crystal & space group & case & theory & remark & result \\
\hline
clean strained Si(001)-(2×1), ε$_∥$ = −1.5% & - & reaction Ga (adatom) + Si (top layer) → Ga (top layer) + Si (adatom) (an adatom's exchange into the top layer), 2.29 nm² cell & transition-state theory on HSE06-D3(BJ)//r2SCAN+rVV10 & not checked against measurements; its electronic state is in doubt & log10 of the rate constant of crossing the barrier in s⁻¹ (400 °C) -0.2; log10 of the rate constant of crossing the barrier in s⁻¹ (600 °C) 2.8; log10 of the rate constant of crossing the barrier in s⁻¹ (800 °C) 4.7; log10 of the rate constant of crossing the barrier in s⁻¹ (1000 °C) 6.0 \\
reaction SiH$_3$CH$_3$* → CH$_3$* + SiH$_3$* on Si-terminated tetragonal MoSi$_2$(112) precovered with 8.1 Cl per nm² & - & 1.24 nm² cell & RPBE//rev-vdW-DF2 & the layer has a lower arrangement that the search missed; the surface itself rearranges; the layer rearranges into a higher form than its reference, and a lower one may exist; may include a further rebuilding of the surface & energy of the transition state relative to the gas-phase reactant 3.75 eV; energy of the transition state less that on the clean surface, both relative to the gas 2.13 eV \\
C & Fd-3m, cubic & B-Al pair (B$_\text{C}$–Al$_\text{C}$), charge +1, spin 1/2, about Cs symmetry, nucleus: C with 4 C at 1.50 to 1.56 Å, 1.5 Å from the atom with the most spin, mean of 2 alike & r2SCAN on HSE06 geometries & probably depends on the cell's size; in a test radical the isotropic part was over 25% off the all-electron value & isotropic ¹³C hyperfine coupling a -4.41 MHz; axial ¹³C hyperfine coupling b (A∥ = a + 2b) 3.04 MHz \\
reactant complex of the gas-phase protolysis NbH3Cp2 + HCl → NbH2Cp2Cl + H2 & - & singlet & PBE0-D3(BJ)//ωB97X-D3(BJ) & not checked against measurements & enthalpy at 298 K relative to the separated reactants -33.3 kJ/mol \\
near-interface Si dangling bond with three Si back-bonds at HfSiO$_4$/Si(001) & - & 0.5 Å into the Si from interface 2, the lower (001) face of Si against HfSiO4, total charge 0, reaction: Si-F + H2O → Si-OH + HF & r²SCAN & one path at one site in one model; an end point may not be fully relaxed; not checked against measurements & forward barrier 0.58 eV; reverse barrier 0.61 eV; reaction energy (final less initial state) -0.03 eV \\
amorphous Ga-Zn-O with Ga:Zn = 5:1 & - & O atom (neighbours Ga at 1.85 Å (which has 4 O), Ga at 1.87 Å (4 O), Ga at 2.03 Å (4 O); 2.97 Å from the defect) at an O vacancy (charge +2; the missing O was bonded to 3 Ga and 1 Zn; nearest metals Ga at 1.9 Å, Zn at 2.4 Å, Ga at 2.4 Å, Ga at 2.5 Å and Ga at 3.2 Å), 1 eV broadening, energy scale calibrated to ZnO's measured peak & LAK with a full core hole on r2SCAN geometries & not checked against measurements; a learned potential made the glass & peak cross-section of the O K-edge absorption (1st of 5 peaks) 1.06 Mb; peak cross-section of the O K-edge absorption (2nd of 5 peaks) 0.79 Mb; peak cross-section of the O K-edge absorption (3rd of 5 peaks) 0.53 Mb; peak cross-section of the O K-edge absorption (4th of 5 peaks) 0.58 Mb; peak cross-section of the O K-edge absorption (5th of 5 peaks) 0.56 Mb \\
amorphous In-Ga-Zn oxide (In:Ga:Zn = 2:1:1) & - & O atom (neighbours Ga at 1.82 Å (which has 4 O), Zn at 2.08 Å (4 O), Zn at 2.09 Å (4 O), In at 2.26 Å (4 O); 2.1 Å from the defect) at an O vacancy (charge 0; the missing O was bonded to 1 In and 2 Ga; nearest metals In at 1.6 Å, Ga at 1.7 Å, Ga at 2.2 Å, Zn at 3.4 Å and Zn at 3.5 Å) & HSE06 on r2SCAN geometries & such values missed their lab check; a learned potential made the glass & quadrupole coupling C_Q of ¹⁷O 2.55 MHz; field-gradient asymmetry η 0.79 \\
thermal atomic layer deposition of Ru on Ru(0001) from Ru(CO)$_5$ and HCHO, with Ru(CO)$_5$ dosed first & - & doses: 10 Pa for 2 s then 100 Pa for 10 s, with 5 s purges & a mean-field microkinetic model on optB88-vdW//rev-vdW-DF2 (worse than guessing on published processes) & this model missed its lab check; the model has no sink for the precursor's carbon, so any that stays limits growth; unlimited, CVD-like growth from an endless supply of gas, with solid C favoured; not yet steady & net Ru growth per cycle (200 °C) 3400 atoms/nm²; net Ru growth per cycle (300 °C) 61 atoms/nm² \\
m-HfO$_2$(-111) fluorinated to 18.3 F atoms/nm² & - & one impact of a neutral 25 eV Ar atom, incident at 75° from the normal, on a line that passes 0.66 Å from F 1.8 Å above the top and 1.29 Å from F 1.0 Å above the top, slab at 0 K, at the moment of the greatest force on the projectile & r²SCAN & not checked against measurements; one trajectory, not a mean & potential energy (relative to the slab at rest and the projectile far away) 5.24 eV \\
Si(100)-2×1 slab with the dangling bond of every dimer atom saturated by one H & - & reaction Si-H* + Al(acac)3 → Si-Al(acac)2* + Hacac (ligand exchange on a hydrogen-ended surface), 1.18 nm² cell & rev-vdW-DF2//r2SCAN+rVV10 & not checked against measurements & adsorption energy before reaction (negative if bound) -0.69 eV; reaction energy (from the separated reactants to the separated products) 1.13 eV; reaction energy (from the separated reactants to the adsorbed products, before desorption) 1.37 eV \\
4H-SiC & P63mc & Al on Si's site next to B on Si's site, in its lowest form at each charge & HSE & not checked against measurements & lowest principal value of the elastic dipole (positive if it expands the crystal) (charge 0) -0.8 eV; middle principal value of the elastic dipole (positive if it expands the crystal) (charge 0) 0.2 eV; highest principal value of the elastic dipole (positive if it expands the crystal) (charge 0) 0.4 eV \\
bare AlN(10-10) & - & ordered monolayer of the carboxylic acid C9H18O2 (R-COOH → RCOO* + H*, R = octyl, H* on a surface anion), 4.32 molecules per nm², 2 per cell & optB88-vdW on rev-vdW-DF2 geometries & this kind of calculation missed its lab check; such changes were mostly too negative & change in work function on coating (the step in the vacuum level, with no band bending) -0.53 eV \\
corundum (Al$_2$O$_3$) & - & Si-Mg pair (Si$_\text{Al}$–Mg$_\text{Al}$), charge 0, atom: Mg with 6 O at 1.93 to 2.11 Å, part of the defect & HSE06 ΔSCF on r2SCAN geometries & such values missed their lab check, which had only other elements; the frozen core may make Mg's shifts 10 to 20% too large & core-level Mg 2p binding-energy shift (relative to Mg on Al's site at charge -1) 0.55 eV \\
Si$_2$H$_6$ adsorbed on Si-terminated IrSi(011) (b < a < c) precovered with 5.1 F nm⁻² & - & 1.57 nm² cell & rev-vdW-DF2 & this method missed its lab check on clean surfaces; an adsorbed state may be short-lived; it may split as it lands & adsorption energy (negative if bound) -0.80 eV \\
the aqueous conversion of [WCl(OH)4(H2O)]⁻ (octahedral, triplet) to [WOCl(OH)2(H2O)]⁻ (trigonal bipyramidal, singlet) & - & balanced by liquid water & LC-ωPBE-D3(BJ)/SMD//B3LYP-D4 with no outer waters & not checked against measurements & standard Gibbs energy change at 25 °C 57.0 kJ/mol \\
ordered Hf$_{0.5}$Zr$_{0.5}$O$_2$ & Pc, monoclinic & Y-F pair (Y$_\text{Zr}$–F$_\text{O}$), polar orthorhombic phase, Hf and Zr in alternate (001) planes, charge -1, spin 1/2, on the O site with 1 Hf and 2 Zr at a mean 2.11 Å, about C1 symmetry, nucleus: O with 2 Hf at 2.14 to 2.18 Å and 2 Zr at 2.14 to 2.18 Å, 2.18 Å from the atom with the most spin & r2SCAN on HSE06 geometries & this charge is never the stable one; in a test radical the isotropic part was over 25% off the all-electron value & isotropic ¹⁷O hyperfine coupling a -6.81 MHz; axial ¹⁷O hyperfine coupling b (A∥ = a + 2b) -6.34 MHz \\